Computed values

- theta-Al2O3 [C2/m, #12], hydrogen interstitial neighboring the hydrogen interstitial (H(i)–H(i)), charge +1, spin 1/2, about C1 symmetry, nucleus: O with 1 H at 1.55 Å and 3 Al at 1.78 to 1.93 Å, 1.55 Å from the atom with the most spin: PBEsol on HSE06 geometries (remark: this charge is never the stable one) isotropic hyperfine parameter a for ¹⁷O -112 MHz, anisotropic ¹⁷O hyperfine coupling constant b (A∥ = a + 2b) -28.3 MHz, ¹⁷O C_Q -0.66 MHz, Voronoi atomic spin population ρ 0.176 electrons
- MgO [Fm-3m], B on Mg's site next to interstitial H, charge +1, spin 1/2, about Cs symmetry, nucleus: O with 5 Mg at 1.99 to 2.07 Å, 2.79 Å from the atom with the most spin, mean of 2 alike: PBEsol on HSE06 geometries (remark: this charge is never the stable one) isotropic hyperfine parameter a for ¹⁷O -20.1 MHz, anisotropic ¹⁷O hyperfine coupling constant b (A∥ = a + 2b) -4.76 MHz, ¹⁷O C_Q 1.05 MHz, Voronoi atomic spin population ρ 0.030 electrons
- beta-Ga2O3, iron atom occupying a gallium lattice site neighboring a zinc atom occupying a gallium lattice site (Fe(Ga)–Zn(Ga)), charge -1, spin 5/2, on the Ga site with 4 O at a mean 1.84 Å and the Ga site with 6 O at a mean 2.00 Å, about C1 symmetry, nucleus: O with 3 Ga at 1.86 to 2.08 Å and 1 Fe at 2.07 Å, 2.07 Å from the atom with the most spin: DFT-HSE06 isotropic hyperfine parameter a for ¹⁷O -9.86 MHz, anisotropic ¹⁷O hyperfine coupling constant b (A∥ = a + 2b) -2.90 MHz, ¹⁷O C_Q -2.80 MHz, electric field gradient asymmetry parameter 0.45, Voronoi atomic spin population ρ 0.081 electrons, s contribution to the site's PAW-sphere spin magnetisation 0.006 electrons
- HfZrO4 [Pc, #7], aluminum atom occupying a hafnium lattice site neighboring a fluorine atom occupying an oxygen lattice site (Al(Hf)–F(O)), polar orthorhombic phase, Hf and Zr in alternate (001) planes, charge +1, spin 1/2, on the O site with 2 Hf and 1 Zr at a mean 2.11 Å, about C1 symmetry, nucleus: O with 2 Hf at 2.01 to 2.20 Å and 1 Zr at 2.16 Å, 2.72 Å from the atom with the most spin: PBEsol on HSE06 geometries (remark: a lower, rearranged state exists) isotropic hyperfine parameter a for ¹⁷O -3.80 MHz, anisotropic ¹⁷O hyperfine coupling constant b (A∥ = a + 2b) -9.60 MHz, ¹⁷O C_Q 1.43 MHz, Voronoi atomic spin population ρ 0.059 electrons